Simulation summary

HfTa3B4 (No. 25) | r2SCAN | modulus of rigidity (G): 212 GPa | Young's modulus: 504 GPa
dolomite (CaMg(CO3)2) | r2SCAN+rVV10 | modulus of rigidity (G): 49 GPa | Young's modulus: 127 GPa [measured: shear modulus = 45 GPa (dolomite, isotropic polycrystalline average), Young's modulus = 116.6 GPa (dolomite)]
Pd5Zn2Al (No. 55) | r2SCAN | modulus of rigidity (G): 53 GPa | Young's modulus: 143 GPa
CoRu7 (P-6m2) | r2SCAN | modulus of rigidity (G): 173 GPa | Young's modulus: 439 GPa
GaZr4N3 (P63/mmc) | PBEsol | modulus of rigidity (G): 120 GPa | Young's modulus: 299 GPa
Ti2MoAu (Fm-3m) | r2SCAN | modulus of rigidity (G): 65 GPa | Young's modulus: 175 GPa
Fe7Co24Ge (No. 221) | r2SCAN | modulus of rigidity (G): 69 GPa | Young's modulus: 186 GPa
Nb2MoRu (Fm-3m) | r2SCAN | modulus of rigidity (G): 108 GPa | Young's modulus: 282 GPa
Na2AgAs2 (No. 12) | r2SCAN | modulus of rigidity (G): 21 GPa | Young's modulus: 54 GPa
Zr3ON (No. 148) | r2SCAN | modulus of rigidity (G): 112 GPa | Young's modulus: 283 GPa
Y2Ni2In (Cmmm) | r2SCAN | modulus of rigidity (G): 40 GPa | Young's modulus: 103 GPa
Cu3Al (Pmmn) | r2SCAN | modulus of rigidity (G): 53 GPa | Young's modulus: 143 GPa [measured: Cu3Al (bcc, Im-3m): Young's modulus = 81.4 GPa (polycrystal, 873 K)]
SnO2 (No. 60) | r2SCAN | modulus of rigidity (G): 96 GPa | Young's modulus: 248 GPa [measured: SnO2 (P42/mnm): shear modulus = 101.7 GPa, Young's modulus = 230 GPa (typical, dense ceramic)]
Mn2Mo3O8 (P63mc) | r2SCAN | modulus of rigidity (G): 62 GPa | Young's modulus: 167 GPa
BaW2O6 (No. 63) | r2SCAN | modulus of rigidity (G): 81 GPa | Young's modulus: 211 GPa
LaCu4Ag (Cmmm) | r2SCAN | modulus of rigidity (G): 31 GPa | Young's modulus: 83 GPa
Ti3Hg3O (No. 227) | r2SCAN+rVV10 | modulus of rigidity (G): 35 GPa | Young's modulus: 96 GPa
TbRuCu (No. 74) | r2SCAN+rVV10 | modulus of rigidity (G): 49 GPa | Young's modulus: 133 GPa
HfTi2C3 (Immm) | r2SCAN | modulus of rigidity (G): 187 GPa | Young's modulus: 450 GPa
LaPt3Ga2 (No. 191) | r2SCAN | modulus of rigidity (G): 73 GPa | Young's modulus: 190 GPa
Nb2Se2S (No. 11) | r2SCAN+D4 | modulus of rigidity (G): 51 GPa | Young's modulus: 127 GPa
Zr32SiTe31 (Cm) | r2SCAN | modulus of rigidity (G): 49 GPa | Young's modulus: 125 GPa
Tm4HfN5 (I4/m) | r2SCAN | modulus of rigidity (G): 160 GPa | Young's modulus: 382 GPa
TiRh4Be3 (No. 123) | r2SCAN | modulus of rigidity (G): 104 GPa | Young's modulus: 271 GPa
CsMgBr3 (No. 194) | r2SCAN+rVV10 | modulus of rigidity (G): 8 GPa | Young's modulus: 21 GPa
Mg8CoAl15O32 (No. 166) | r2SCAN | modulus of rigidity (G): 106 GPa | Young's modulus: 270 GPa
CsV2Br6 (No. 162) | r2SCAN+rVV10 | modulus of rigidity (G): 8 GPa | Young's modulus: 21 GPa
Tb6C3Se2 (No. 12) | r2SCAN | modulus of rigidity (G): 57 GPa | Young's modulus: 140 GPa
S8O (Pca21) | r2SCAN+D4 | modulus of rigidity (G): 7 GPa | Young's modulus: 17 GPa
Y2Cu2Sn (No. 65) | r2SCAN | modulus of rigidity (G): 34 GPa | Young's modulus: 89 GPa
EuBe2N2 (No. 140) | r2SCAN+rVV10 | modulus of rigidity (G): 79 GPa | Young's modulus: 196 GPa
LiCr3O8 (Pnnm) | r2SCAN+U | modulus of rigidity (G): 45 GPa | Young's modulus: 107 GPa